Simulation summary

Calculations on Bi on Al's site in α-Al2O3 (space group R-3c) (charge -1, spin 1/2, about C3 symmetry, nucleus: O with 3 Al at 1.81 to 1.91 Å and 1 Bi at 2.14 Å, 2.14 Å from the atom with the most spin, mean of 3 alike) with DD-PBE0 on HSE06 geometries yield a Fermi contact hyperfine coupling a_iso of ¹⁷O of 1.27 MHz, a uniaxial hyperfine constant b of the oxygen-17 nucleus (A∥ = a + 2b) of -3.73 MHz, a quadrupolar coupling constant χ of oxygen-17 of -2.32 MHz and a spin-up minus spin-down electron count in the atom's Voronoi cell of 0.028 electrons. Calculations on a Mo_{Zr} center in monoclinic ZrO2 (space group P21/c) (charge +1, spin 1/2, about C1 symmetry, nucleus: O with 3 Zr at 2.17 to 2.29 Å, 1 Mo at 2.19 Å and 1 O at 2.43 Å, 2.19 Å from the atom with the most spin) with DD-PBE0 on HSE06 geometries yield a Fermi contact hyperfine coupling a_iso of ¹⁷O of 1.66 MHz, a uniaxial hyperfine constant b of the oxygen-17 nucleus (A∥ = a + 2b) of -2.38 MHz, a quadrupolar coupling constant χ of oxygen-17 of -1.99 MHz and a spin-up minus spin-down electron count in the atom's Voronoi cell of 0.008 electrons.